Calculated properties

rock-salt NbC(001) surface, 9.0 Å film | MEAM (force field) | surface energy σ 2.45 J m⁻² [expt.: NbC (Fm-3m): mean surface energy 2.35 J/m²]
TaNbP₄(010) surface in Cm, 6.5 Å film | revTPSS | work function φ 4.47 eV